Calculated properties

ωB97M-V/SMD//B3LYP-D4 predicts that the second TS of Si-N bond scission by HF in aqueous solution (Si(NH2)2F-NHSiH3 cluster model of silicon nitride) (1 further explicit water, etchant at 1 mol/L, associative path; at this point: 2 H transfers) has a bond order (Wiberg) of the Si–N linkage to the departing fragment of 0.54, a charge of the central Si in Knizia's intrinsic atomic orbital scheme of 1.88 e and an IAO atomic charge on the departing N atom of -1.00 e.
ωB97M-V/SMD//B3LYP-D4 gives the first transition state in the aqueous cleavage of the Si-N bond of Si(NH2)3-NHSiH3 (a cluster model of silicon nitride) by acid hydrolysis with H3O⁺ (3 further explicit waters, etchant at 1 mol/L, associative path; at this point: Si-O forms) a bond order (Wiberg) of the Si–N linkage to the departing fragment of 0.79, a charge of the central Si in Knizia's intrinsic atomic orbital scheme of 1.74 e, an IAO atomic charge on the departing N atom of -1.19 e and a Si-O WBO (bond being formed) of 0.16.
ωB97M-V/SMD//B3LYP-D4 gives the third transition state in the aqueous cleavage of the Si-N bond of SiF3-NHSiH3 (a cluster model of silicon nitride) by water (helped by acetic acid) (3 further explicit waters, etchant at 1 mol/L, associative path; at this point: 2 H transfers) a bond order (Wiberg) of the Si–N linkage to the departing fragment of 0.61, a charge of the central Si in Knizia's intrinsic atomic orbital scheme of 1.98 e and an IAO atomic charge on the departing N atom of -1.08 e.
ωB97M-V/SMD//B3LYP-D4 gives the second transition state in the aqueous cleavage of the Si-N bond of Si(OPO(OH)2)(OH)2-NHSiH3 (a cluster model of nitride in phosphoric acid) by H3PO4 (3 further explicit waters, etchant at 1 mol/L, associative path; at this point: Si-N breaks) a bond order (Wiberg) of the Si–N linkage to the departing fragment of 0.16, a charge of the central Si in Knizia's intrinsic atomic orbital scheme of 1.91 e and an IAO atomic charge on the departing N atom of -0.99 e.
ωB97M-V/SMD//B3LYP-D4 gives TS2 (Si–N hydrolysis assisted by H2SO4, Si nitride model cluster Si(NH2)3-NHSiH3, aqueous phase) (3 further explicit waters, etchant at 1 mol/L, its parts already together, associative path; at this point: H transfer) a bond order (Wiberg) of the Si–N linkage to the departing fragment of 0.80, a charge of the central Si in Knizia's intrinsic atomic orbital scheme of 1.73 e and an IAO atomic charge on the departing N atom of -1.18 e.
ωB97M-V/SMD//B3LYP-D4 predicts that the fifth transition state in the aqueous cleavage of the Si-N bond of Si(SiH3)(NH2)2-NHSiH3 (a cluster model of silicon-rich nitride) by water (helped by H3PO4) (3 further explicit waters, etchant at 1 mol/L, associative path; at this point: Si-N breaks) has a bond order (Wiberg) of the Si–N linkage to the departing fragment of 0.21, a charge of the central Si in Knizia's intrinsic atomic orbital scheme of 1.40 e and an IAO atomic charge on the departing N atom of -0.97 e.
ωB97M-V/SMD//B3LYP-D4 gives the silicon nitride cluster model Si(OH)3-NH2 at the first transition state of its HF-facilitated Si–N hydrolysis in water (3 further explicit waters, etchant at 1 mol/L, associative path; at this point: Si-O forms) a bond order (Wiberg) of the Si–N linkage to the departing fragment of 0.50, a charge of the central Si in Knizia's intrinsic atomic orbital scheme of 1.89 e, an IAO atomic charge on the departing N atom of -0.78 e and a Si-O WBO (bond being formed) of 0.19.
ωB97M-V/SMD//B3LYP-D4 predicts that Si(NH2)3-NHSi(CH3)3 in water (prior to attack on the bond marked by the dash) has a bond order (Wiberg) of the Si–N linkage to the departing fragment of 0.77, a charge of the central Si in Knizia's intrinsic atomic orbital scheme of 1.73 e, an IAO atomic charge on the departing N atom of -1.18 e, an E(HOMO) of -9.007 eV and a LUMO energy (may be a diffuse state) of 0.826 eV.